Relaxed structures from a DFT study of these cases:
- a Ge dangling bond (backed by three O) with added O near the interface of GeO2 on Ge(001)
- a Ge dangling bond (backed by three O) near the interface of GeO2 on Ge(001)

They can include metastable forms and reference structures, such as a clean host or a free molecule. Learned potentials proposed many of the starting structures, and made any amorphous part.

A periodic cell (Ge124H5O64, charge -1), relaxed in r2SCAN:
193
Lattice="11.3532 0 0 0 11.3532 0 0.4811 -0.3806 28.5721" pbc="T T T"
O 5.04 4.774 0.138
H 4.25 9.328 0.052
O 5.793 0.543 0.497
O 3.164 2.819 0.845
O 8.622 8.204 0.786
H 11.164 5.404 1.062
Ge 7.188 1.326 1.283
Ge 1.98 7.437 1.272
Ge 1.977 1.614 1.402
Ge 9.791 9.45 1.35
Ge 4.28 4.013 1.542
Ge 10.181 4.336 1.531
Ge 3.824 9.155 1.49
Ge 7.463 7.096 1.627
Ge 8.582 11.166 2.645
Ge 0.176 2.712 2.734
Ge 2.919 5.632 2.734
Ge 0.182 8.368 2.712
Ge 3.03 11.16 2.718
Ge 5.907 2.745 2.833
Ge 5.727 8.336 2.825
Ge 8.732 5.574 3.02
Ge 10.057 1.244 4.084
Ge 4.473 1.231 4.17
Ge 1.542 4.17 4.18
Ge 7.172 9.834 4.167
Ge 1.509 9.867 4.176
Ge 7.248 4.145 4.311
Ge 4.383 6.9 4.263
Ge 10.197 7.011 4.292
Ge 3.011 2.713 5.539
Ge 8.701 2.676 5.605
Ge 2.957 8.412 5.591
Ge 8.66 8.439 5.58
Ge 11.445 11.247 5.605
Ge 0.193 5.55 5.693
Ge 5.797 5.531 5.704
Ge 5.843 11.232 5.666
Ge 1.554 1.328 6.98
Ge 10.089 4.122 7.048
Ge 7.25 7.013 7.019
Ge 4.39 9.811 7.036
Ge 7.273 1.298 7.064
Ge 4.381 4.095 7.074
Ge 1.593 6.991 7.079
Ge 10.047 9.835 7.057
Ge 2.964 -0.095 8.41
Ge 8.655 5.576 8.423
Ge 8.662 -0.105 8.51
Ge 0.17 2.726 8.46
Ge 5.835 2.706 8.473
Ge 2.997 5.559 8.496
Ge 5.828 8.409 8.46
Ge 11.484 8.402 8.46
Ge 1.571 9.835 9.846
Ge 4.377 1.299 9.866
Ge 10.112 1.318 9.9
Ge 1.562 4.145 9.914
Ge 7.247 4.176 9.855
Ge 4.432 6.986 9.9
Ge 10.053 6.98 9.88
Ge 7.221 9.829 9.915
Ge 5.758 -0.112 11.307
Ge 11.537 -0.121 11.295
Ge 3.002 2.726 11.325
Ge 8.691 2.793 11.262
Ge 5.835 5.554 11.316
Ge 11.475 5.573 11.306
Ge 3.001 8.441 11.277
Ge 8.646 8.401 11.324
Ge 7.191 1.404 12.593
Ge 1.605 1.271 12.742
Ge 1.566 7.024 12.663
Ge 10.114 9.825 12.707
Ge 4.406 4.164 12.762
Ge 10.082 4.166 12.769
Ge 7.212 6.98 12.753
Ge 4.358 9.841 12.793
Ge 8.618 -0.013 13.916
Ge 11.544 2.692 14.118
Ge 2.94 5.616 14.108
Ge 5.848 2.737 14.164
Ge 8.663 5.615 14.186
Ge 5.753 8.378 14.18
Ge 11.57 8.414 14.156
Ge 2.968 -0.101 14.298
Ge 7.302 9.875 15.328
Ge 10.045 1.26 15.428
Ge 1.604 4.133 15.521
Ge 7.249 4.181 15.6
Ge 10.166 6.986 15.58
Ge 4.514 1.279 15.662
Ge 4.222 7.041 15.656
Ge 1.516 9.824 15.772
Ge 9.143 8.955 16.604
Ge 8.943 2.912 16.842
Ge 10.85 10.796 16.834
Ge 6.026 -0.2 16.916
Ge 3.32 3.038 16.928
Ge 11.345 5.305 16.927
Ge 5.608 5.474 16.89
Ge 2.918 8.474 17.328
O 10.091 4.137 17.366
O 4.466 4.265 17.535
H 6.924 0.662 17.802
H 0.583 5.742 18.249
O 6.356 6.455 18.168
O 8.325 8.759 18.17
O 10.758 0.197 18.433
O 8.472 2.165 18.375
O 2.518 2.423 18.37
Ge 4.707 9.753 18.411
O 2.026 7.649 18.68
O 3.921 11.08 19.266
O 10.659 7.652 19.418
O 6.785 3.924 19.581
O 5.502 8.757 19.65
Ge 9.118 8.459 19.703
Ge 6.325 7.216 19.751
Ge 8.271 3.003 19.896
Ge 0.911 8.204 19.936
O 0.977 9.945 19.966
Ge 2.556 2.917 20.055
Ge 10.886 10.953 20.093
O 1.118 3.831 20.348
O 3.881 4.023 20.288
O 9.65 3.969 20.278
O 7.92 7.45 20.466
O 9.459 9.979 20.479
Ge 5.513 4.389 20.712
Ge 3.89 0.231 20.933
O 5.546 6.127 20.885
O 2.669 1.469 21.025
O 11.04 1.005 21.066
O 7.99 1.874 21.195
O 5.484 0.842 21.293
Ge 11.034 3.887 21.36
O 1.282 7.674 21.553
O 3.537 10.183 21.896
O 10.935 5.514 21.987
Ge 6.52 1.953 22.148
O 5.934 3.606 22.218
O 5.691 8.331 22.575
O 11.023 2.89 22.747
Ge 0.431 6.769 22.799
Ge 11.115 1.074 22.9
O 10.848 10.528 22.986
Ge 4.465 9.464 23.179
O 3.446 2.88 23.525
O 1.379 0.992 23.666
O 7.71 6.352 23.725
O 10.443 7.548 23.685
O 6.894 1.548 23.774
Ge 6.135 7.138 23.801
H 3.975 3.58 23.927
O 1.708 6.274 23.898
O 4.686 6.12 24.034
O 5.162 10.765 24.102
O 3.289 8.624 24.163
O 8.062 10.237 24.171
O 9.891 1.112 24.257
Ge 9.772 10.712 24.348
Ge 6.753 -0.011 24.526
Ge 2.171 2.245 24.54
Ge 9.252 6.629 24.619
Ge 3.19 6.93 24.578
O 10.066 5.14 25.043
O 1.237 3.627 25.07
O 6.123 8.237 25.184
O 2.972 1.525 25.947
O 10.18 10.016 25.907
Ge 11.271 4.264 25.977
O 8.778 7.517 26.07
O 6.739 0.413 26.225
O 3.058 6.686 26.312
O 1.661 10.282 26.356
Ge 7.137 7.917 26.555
O 10.454 2.957 26.816
O 0.462 7.825 26.774
Ge 11.52 9.544 26.886
Ge 2.739 0.154 26.968
O 6.391 6.49 27.226
O 0.702 5.205 27.257
O 4.277 10.712 27.302
Ge 1.655 6.681 27.391
Ge 6.018 10.822 27.482
O 8.144 4.292 27.645
O 6.91 9.292 27.61
Ge 9.397 3.178 28.195
O 1.89 0.609 28.439
Ge 6.974 5.352 28.422
O 8.653 1.613 28.547
O 11.04 9.872 28.549

A periodic cell (Ge124H5O64, charge -1), relaxed in r2SCAN:
193
Lattice="11.3532 0 0 0 11.3532 0 0.4811 -0.3806 28.5721" pbc="T T T"
H 4.387 9.305 0.085
O 4.845 4.953 0.166
O 7.997 2.553 0.256
O 5.748 0.676 0.565
O 3.159 2.806 0.828
O 8.571 8.2 0.751
H 0.074 5.511 1.068
Ge 10.358 4.402 1.165
Ge 7.179 1.451 1.32
Ge 2.105 7.464 1.323
Ge 9.752 9.436 1.284
Ge 2.002 1.593 1.429
Ge 4.256 4.02 1.536
Ge 7.441 7.016 1.531
Ge 3.938 9.157 1.516
Ge 0.164 2.731 2.601
Ge 0.208 8.386 2.636
Ge 8.586 11.19 2.576
Ge 3.088 11.148 2.715
Ge 8.799 5.483 2.779
Ge 2.938 5.622 2.774
Ge 5.795 8.281 2.835
Ge 5.871 2.757 2.874
Ge 10.071 1.262 4.006
Ge 1.501 4.165 4.137
Ge 10.207 6.95 4.147
Ge 7.205 9.838 4.123
Ge 1.531 9.864 4.136
Ge 4.463 1.24 4.19
Ge 7.313 4.157 4.227
Ge 4.419 6.889 4.273
Ge 2.982 2.713 5.518
Ge 8.696 8.403 5.492
Ge 0.117 11.265 5.545
Ge 8.72 2.674 5.553
Ge 0.179 5.552 5.644
Ge 2.976 8.406 5.567
Ge 5.866 11.221 5.638
Ge 5.871 5.527 5.668
Ge 1.561 1.321 6.967
Ge 7.302 1.288 7.025
Ge 4.42 4.084 7.017
Ge 10.101 4.114 7.013
Ge 1.607 6.973 7.035
Ge 7.293 7.017 6.989
Ge 4.412 9.803 7.011
Ge 10.081 9.811 6.983
Ge 2.987 -0.104 8.387
Ge 0.182 2.722 8.437
Ge 5.857 2.69 8.437
Ge 3.03 5.545 8.447
Ge 8.681 5.568 8.399
Ge 0.159 8.394 8.419
Ge 5.858 8.401 8.43
Ge 8.696 11.222 8.456
Ge 4.407 1.286 9.842
Ge 7.271 4.16 9.824
Ge 1.601 9.816 9.82
Ge 10.135 1.296 9.866
Ge 1.597 4.13 9.881
Ge 4.46 6.97 9.864
Ge 10.087 6.969 9.851
Ge 7.255 9.819 9.884
Ge 8.716 2.771 11.233
Ge 0.213 -0.139 11.267
Ge 5.793 -0.126 11.284
Ge 3.032 2.708 11.304
Ge 5.861 5.537 11.286
Ge 11.516 5.564 11.278
Ge 3.034 8.421 11.255
Ge 8.679 8.388 11.298
Ge 7.228 1.382 12.58
Ge 1.637 1.242 12.723
Ge 4.44 4.146 12.74
Ge 10.121 4.147 12.737
Ge 1.603 7.005 12.653
Ge 7.244 6.962 12.723
Ge 10.151 9.808 12.687
Ge 4.397 9.818 12.774
Ge 8.655 -0.04 13.907
Ge 5.883 2.721 14.144
Ge 11.581 2.67 14.098
Ge 2.982 5.593 14.099
Ge 0.253 8.4 14.148
Ge 8.698 5.601 14.155
Ge 5.795 8.356 14.167
Ge 3.004 -0.133 14.287
Ge 7.351 9.841 15.326
Ge 10.079 1.244 15.416
Ge 1.649 4.101 15.508
Ge 4.556 1.253 15.638
Ge 7.284 4.174 15.575
Ge 10.198 6.967 15.566
Ge 4.267 7.016 15.652
Ge 1.563 9.784 15.787
Ge 9.195 8.939 16.619
Ge 8.975 2.907 16.815
Ge 10.895 10.784 16.82
Ge 3.376 3.007 16.918
Ge 11.386 5.281 16.894
Ge 5.654 5.456 16.896
Ge 6.062 11.123 16.895
O 10.143 4.107 17.356
Ge 2.958 8.403 17.355
O 4.519 4.234 17.537
H 6.946 0.624 17.803
H 0.633 5.715 18.213
O 6.4 6.432 18.188
O 8.435 8.8 18.227
O 10.76 0.178 18.445
O 8.482 2.202 18.371
O 2.629 2.364 18.388
Ge 4.752 9.717 18.394
O 2.138 7.51 18.731
O 4.004 11.094 19.226
O 10.736 7.543 19.422
O 6.728 3.905 19.596
Ge 9.219 8.388 19.735
O 5.567 8.747 19.651
Ge 6.378 7.2 19.769
O 1.088 9.836 19.78
Ge 8.266 3.074 19.862
Ge 0.99 8.096 19.942
Ge 2.627 2.905 20.05
Ge 11.022 10.841 20.032
O 9.623 4.095 20.232
O 1.058 3.592 20.302
O 3.799 4.179 20.294
O 7.985 7.41 20.475
O 9.672 9.85 20.598
Ge 5.466 4.395 20.733
Ge 4.054 0.212 20.896
O 5.614 6.123 20.934
O 11.36 0.763 21.135
O 2.957 1.557 21.116
O 8.098 1.981 21.213
O 5.694 0.699 21.267
Ge 11.013 3.931 21.287
O 1.248 7.789 21.644
O 3.639 10.166 21.828
O 11.148 5.52 21.92
Ge 6.606 1.914 22.124
O 5.781 3.47 22.189
O 5.832 8.37 22.598
O 10.768 2.912 22.669
Ge 11.165 1.214 22.827
Ge 0.495 6.768 22.88
Ge 4.553 9.473 23.145
O 9.932 0.285 23.565
O 1.308 1.097 23.721
O 10.444 7.432 23.721
O 6.983 1.567 23.767
O 7.779 6.358 23.866
Ge 6.216 7.171 23.854
O 4.764 6.151 24.01
O 1.764 6.295 23.985
O 3.32 8.629 24.035
O 5.12 10.85 24.058
H 3.768 3.36 24.177
O 2.821 3.542 24.167
Ge 3.285 6.968 24.58
Ge 6.622 0.121 24.676
O 7.957 10.37 24.748
Ge 9.286 6.668 24.821
Ge 1.861 2.28 24.896
Ge 9.555 -0.293 25.207
O 6.101 8.292 25.203
O 10.168 5.254 25.399
O 10.568 9.639 25.475
O 11.764 2.962 25.593
O 2.904 1.39 25.982
O 8.727 7.602 26.205
O 6.327 0.76 26.286
O 3.26 6.959 26.326
Ge 11.256 4.385 26.473
O 1.741 10.077 26.492
O 9.558 0.717 26.559
Ge 7.08 8.082 26.627
Ge 11.541 9.364 26.877
Ge 8.672 2.694 27.041
O 0.501 7.638 26.994
Ge 2.682 0.055 27.076
O 1.369 5.081 27.106
O 7.73 4.388 27.23
Ge 1.937 6.713 27.463
O 6.215 6.848 27.485
O 6.985 9.575 27.528
O 4.224 10.68 27.456
Ge 5.939 -0.363 27.561
O 10.411 3.77 27.947
Ge 6.842 5.39 28.292
O 10.859 9.856 28.413
O 1.816 0.588 28.496

A periodic cell (Ge124H5O64, charge +1), relaxed in r2SCAN:
193
Lattice="11.3532 0 0 0 11.3532 0 0.4811 -0.3806 28.5721" pbc="T T T"
H 4.342 9.18 0.025
O 4.91 4.898 0.083
O 8.268 2.111 0.355
O 5.753 0.571 0.649
O 8.596 8.151 0.693
O 3.183 2.765 0.767
H 0.027 5.408 0.896
Ge 10.367 4.308 1.221
Ge 2.04 7.455 1.293
Ge 9.739 9.396 1.323
Ge 2.013 1.561 1.375
Ge 7.151 1.282 1.492
Ge 4.257 3.999 1.468
Ge 7.48 6.967 1.481
Ge 3.902 9.103 1.469
Ge 0.181 2.63 2.615
Ge 2.913 5.585 2.706
Ge 0.192 8.357 2.658
Ge 3.079 11.107 2.668
Ge 8.58 11.073 2.697
Ge 8.788 5.436 2.787
Ge 5.766 8.209 2.771
Ge 5.847 2.765 2.87
Ge 10.066 1.205 4.044
Ge 1.501 4.13 4.114
Ge 1.532 9.841 4.128
Ge 4.448 1.196 4.161
Ge 7.305 4.119 4.245
Ge 4.397 6.832 4.233
Ge 10.208 6.909 4.159
Ge 7.162 9.72 4.157
Ge 2.973 2.666 5.505
Ge 8.676 8.329 5.519
Ge 2.974 8.369 5.546
Ge 8.714 2.634 5.568
Ge 0.18 5.502 5.64
Ge 0.123 11.219 5.565
Ge 5.837 11.169 5.626
Ge 5.847 5.495 5.662
Ge 7.282 1.238 7.015
Ge 1.554 1.29 6.973
Ge 4.402 4.046 7.009
Ge 10.094 4.08 7.021
Ge 1.602 6.942 7.023
Ge 7.269 6.965 7.009
Ge 4.39 9.767 7.012
Ge 10.07 9.766 6.984
Ge 0.176 2.692 8.444
Ge 5.842 2.652 8.428
Ge 3.019 5.515 8.441
Ge 8.669 5.529 8.409
Ge 0.151 8.357 8.417
Ge 5.843 8.375 8.435
Ge 2.975 11.219 8.393
Ge 8.684 11.185 8.451
Ge 4.392 1.261 9.846
Ge 7.255 4.123 9.825
Ge 1.583 9.789 9.821
Ge 10.12 1.266 9.864
Ge 1.587 4.108 9.883
Ge 4.443 6.944 9.863
Ge 10.074 6.943 9.853
Ge 7.243 9.794 9.888
Ge 8.702 2.743 11.235
Ge 5.784 -0.143 11.285
Ge 3.022 2.693 11.31
Ge 5.848 5.514 11.281
Ge 11.504 5.542 11.278
Ge 3.021 8.401 11.252
Ge 8.67 8.368 11.301
Ge 0.197 11.191 11.268
Ge 7.209 1.369 12.587
Ge 1.589 6.99 12.65
Ge 1.617 1.23 12.722
Ge 4.431 4.137 12.748
Ge 10.104 4.129 12.734
Ge 7.23 6.942 12.721
Ge 10.134 9.795 12.694
Ge 4.384 9.804 12.768
Ge 8.637 -0.048 13.912
Ge 11.561 2.66 14.101
Ge 2.972 5.593 14.101
Ge 0.241 8.383 14.145
Ge 5.876 2.72 14.157
Ge 8.683 5.582 14.155
Ge 5.785 8.346 14.159
Ge 2.994 -0.137 14.277
Ge 7.33 9.834 15.327
Ge 10.049 1.248 15.426
Ge 1.631 4.102 15.499
Ge 4.535 1.254 15.638
Ge 7.28 4.17 15.602
Ge 10.179 6.954 15.561
Ge 4.262 7.024 15.652
Ge 1.555 9.783 15.767
Ge 9.181 8.931 16.609
Ge 10.883 10.775 16.788
Ge 6.061 -0.207 16.89
Ge 8.966 2.905 16.868
Ge 3.358 3.02 16.91
Ge 11.374 5.278 16.893
Ge 5.643 5.468 16.907
Ge 2.972 8.445 17.34
O 10.156 4.091 17.393
O 4.512 4.234 17.531
H 6.962 0.659 17.769
H 0.635 5.744 18.195
O 6.366 6.449 18.215
O 8.437 8.811 18.229
O 10.745 0.182 18.412
O 8.466 2.23 18.445
O 2.593 2.42 18.396
Ge 4.749 9.774 18.412
O 2.14 7.556 18.711
O 4.011 -0.198 19.261
O 10.746 7.577 19.452
O 6.691 3.947 19.645
Ge 9.22 8.42 19.739
O 5.558 8.799 19.669
Ge 6.374 7.255 19.773
O 1.097 9.889 19.814
Ge 8.232 3.13 19.915
Ge 1.007 8.145 19.92
Ge 2.609 3.013 20.033
Ge 11.009 10.873 20
O 1.062 3.764 20.298
O 9.585 4.169 20.259
O 3.772 4.294 20.279
O 7.979 7.46 20.492
O 9.674 9.886 20.604
Ge 5.429 4.488 20.754
Ge 4.02 0.306 20.916
O 5.62 6.207 20.979
O 11.314 0.834 21.082
O 2.939 1.671 21.12
O 8.051 2.104 21.327
Ge 11.004 4.062 21.267
O 5.652 0.752 21.385
O 1.325 7.799 21.613
O 3.577 10.293 21.897
O 11.022 5.625 22
Ge 6.531 2.025 22.186
O 5.668 3.557 22.228
O 5.817 8.511 22.637
Ge 11.184 1.322 22.75
O 10.88 3.03 22.661
Ge 0.551 6.83 22.856
Ge 4.503 9.572 23.18
O 9.856 0.535 23.524
O 1.274 1.079 23.708
O 7.817 6.494 23.847
O 10.59 7.548 23.822
O 6.828 1.718 23.869
H 3.737 3.339 23.877
Ge 6.232 7.29 23.856
O 4.806 6.246 24.045
O 1.806 6.296 23.954
O 2.824 3.564 24.099
O 3.298 8.684 24.068
O 5.032 10.899 24.205
Ge 3.293 7.014 24.579
Ge 6.485 0.279 24.779
Ge 1.903 2.28 24.821
Ge 9.335 6.768 24.772
O 7.927 10.642 24.901
Ge 9.437 0.14 25.158
O 6.176 8.393 25.232
O 10.004 5.244 25.433
O 0.469 2.99 25.563
O 10.542 10.317 25.755
O 2.94 1.377 25.905
O 9.224 1.644 26.085
O 8.876 7.809 26.119
O 3.192 6.969 26.328
Ge 11.236 4.415 26.356
O 6.302 0.782 26.455
O 1.782 10.056 26.534
Ge 7.196 8.072 26.597
O 11.749 7.781 26.883
Ge 11.524 9.526 26.946
Ge 2.707 0.081 27.042
O 1.192 5.2 27.144
O 6.534 6.536 27.122
O 7.664 3.894 27.236
Ge 1.821 6.841 27.423
Ge 8.836 2.635 27.454
O 4.203 10.672 27.523
O 6.961 9.467 27.631
Ge 5.924 10.908 27.64
O 10.351 3.643 27.836
Ge 6.949 5.226 28.225
O 1.788 0.667 28.411
O 10.837 9.928 28.502

A periodic cell (Ge124H5O64, net moment 1 μB), relaxed in r2SCAN:
193
Lattice="11.3532 0 0 0 11.3532 0 0.4811 -0.3806 28.5721" pbc="T T T"
O 8.199 1.895 -0.002
H 4.28 9.223 0.022
O 4.903 5.018 0.183
O 10.823 10.156 0.153
O 5.707 0.513 0.613
O 8.689 8.169 0.712
O 3.224 2.773 0.812
H 11.279 5.275 0.96
Ge 7.165 1.291 1.316
Ge 1.993 7.441 1.291
Ge 2.015 1.603 1.416
Ge 10.271 4.2 1.417
Ge 9.827 9.389 1.411
Ge 4.271 4.032 1.514
Ge 7.568 6.957 1.47
Ge 3.88 9.092 1.476
Ge 8.596 11.13 2.643
Ge 2.898 5.593 2.738
Ge 5.801 8.204 2.728
Ge 3.082 11.114 2.674
Ge 0.231 2.663 2.755
Ge 5.92 2.772 2.809
Ge 0.209 8.325 2.767
Ge 8.83 5.476 2.912
Ge 4.502 1.211 4.131
Ge 10.094 1.197 4.077
Ge 7.192 9.744 4.118
Ge 1.558 4.134 4.206
Ge 4.423 6.848 4.224
Ge 1.563 9.846 4.17
Ge 7.312 4.129 4.268
Ge 10.218 6.931 4.277
Ge 3.054 2.678 5.535
Ge 8.733 2.639 5.582
Ge 3.011 8.375 5.566
Ge 8.692 8.386 5.556
Ge 0.133 11.209 5.601
Ge 5.869 11.176 5.613
Ge 0.207 5.5 5.706
Ge 5.845 5.493 5.675
Ge 7.303 1.244 7.026
Ge 1.588 1.298 6.974
Ge 7.28 6.978 7.007
Ge 4.424 9.779 7.019
Ge 10.085 9.785 7.038
Ge 4.434 4.056 7.059
Ge 10.109 4.074 7.053
Ge 1.633 6.953 7.055
Ge 8.681 5.539 8.417
Ge 0.173 8.361 8.444
Ge 5.862 8.38 8.447
Ge 2.997 11.224 8.399
Ge 0.202 2.688 8.459
Ge 5.877 2.656 8.454
Ge 3.039 5.522 8.475
Ge 8.699 11.208 8.485
Ge 7.279 4.131 9.844
Ge 1.604 9.8 9.835
Ge 4.411 1.265 9.857
Ge 10.14 1.278 9.891
Ge 1.599 4.113 9.902
Ge 10.09 6.943 9.867
Ge 4.464 6.955 9.884
Ge 7.258 9.799 9.902
Ge 5.797 -0.14 11.299
Ge 3.033 2.691 11.319
Ge 8.724 2.757 11.258
Ge 5.867 5.519 11.297
Ge 11.512 5.54 11.296
Ge 3.036 8.411 11.267
Ge 8.685 8.37 11.31
Ge 0.212 11.191 11.285
Ge 7.225 1.373 12.599
Ge 1.629 1.231 12.735
Ge 4.439 4.136 12.749
Ge 7.251 6.945 12.733
Ge 1.595 7 12.654
Ge 10.143 9.793 12.707
Ge 10.117 4.134 12.761
Ge 4.397 9.811 12.783
Ge 8.649 -0.048 13.927
Ge 11.567 2.655 14.114
Ge 2.976 5.593 14.09
Ge 5.878 2.719 14.163
Ge 8.698 5.589 14.179
Ge 5.803 8.349 14.162
Ge 0.241 8.38 14.159
Ge 3.001 -0.136 14.289
Ge 7.337 9.838 15.342
Ge 10.059 1.241 15.448
Ge 1.632 4.11 15.49
Ge 4.536 1.257 15.65
Ge 7.279 4.169 15.601
Ge 4.275 7.015 15.63
Ge 10.19 6.956 15.596
Ge 1.554 9.782 15.768
Ge 9.188 8.941 16.628
Ge 10.899 10.777 16.823
Ge 6.045 -0.219 16.902
Ge 8.948 2.894 16.866
Ge 3.345 3.031 16.899
Ge 11.373 5.253 16.912
Ge 5.642 5.464 16.9
Ge 2.963 8.403 17.3
O 10.143 4.072 17.392
O 4.509 4.233 17.526
H 6.933 0.629 17.812
H 0.638 5.642 18.235
O 6.358 6.461 18.202
O 8.431 8.824 18.242
O 8.429 2.222 18.438
O 2.513 2.469 18.367
Ge 4.705 9.754 18.391
O 10.787 0.163 18.462
O 2.118 7.437 18.61
O 3.94 -0.226 19.229
O 10.698 7.478 19.41
O 6.638 3.949 19.614
Ge 9.214 8.384 19.738
O 5.532 8.803 19.653
O 1.113 9.739 19.709
Ge 6.349 7.262 19.763
Ge 0.987 8.002 19.834
Ge 8.17 3.119 19.907
Ge 2.562 3.033 20.014
Ge 11.086 10.779 20.016
O 3.7 4.344 20.224
O 9.534 4.14 20.27
O 1.003 3.711 20.376
O 7.95 7.457 20.491
O 9.732 9.818 20.617
Ge 5.362 4.498 20.707
Ge 3.97 0.286 20.883
O 5.583 6.21 20.955
O 11.545 0.638 21.146
O 2.973 1.706 21.074
O 5.611 0.701 21.342
O 7.959 2.083 21.302
Ge 10.915 3.946 21.324
O 1.312 7.595 21.505
O 3.479 10.302 21.879
Ge 6.431 2.012 22.147
O 5.572 3.546 22.167
O 10.949 5.453 22.161
O 10.656 2.779 22.587
O 5.714 8.528 22.573
Ge 11.381 1.209 22.788
Ge 0.482 6.776 22.822
Ge 4.41 9.576 23.162
O 1.591 1.284 23.553
O 10.504 7.622 23.645
O 10.38 0.138 23.707
O 7.737 6.523 23.69
O 6.672 1.751 23.84
Ge 6.15 7.295 23.769
H 3.971 3.52 23.897
O 4.732 6.245 23.97
O 1.717 6.302 23.962
O 3.061 3.749 24.126
O 3.218 8.67 24.051
O 4.976 10.888 24.175
Ge 9.262 6.802 24.602
Ge 3.228 6.993 24.561
O 7.929 10.669 24.603
Ge 6.458 0.258 24.706
Ge 2.078 2.464 24.758
Ge 9.418 0.083 25.148
O 9.97 5.287 25.161
O 6.108 8.363 25.172
O 0.557 3.156 25.268
O 9.05 1.698 25.755
O 3.006 1.594 25.964
O 8.807 7.784 25.992
Ge 11.143 4.441 26.16
O 3.155 6.922 26.309
O 10.077 10.353 26.331
O 1.537 10.477 26.285
O 6.324 0.691 26.399
Ge 7.144 8.033 26.525
O 0.481 7.941 26.698
Ge 2.67 0.238 27.006
Ge 11.523 9.645 26.996
O 0.994 5.284 27.075
O 6.522 6.51 27.104
Ge 8.779 2.622 27.222
O 7.493 3.807 27.217
O 10.239 3.6 27.434
Ge 1.737 6.856 27.37
O 4.115 10.678 27.419
O 6.888 9.421 27.562
Ge 5.853 10.862 27.595
Ge 6.969 5.207 28.21
O 1.803 0.741 28.437
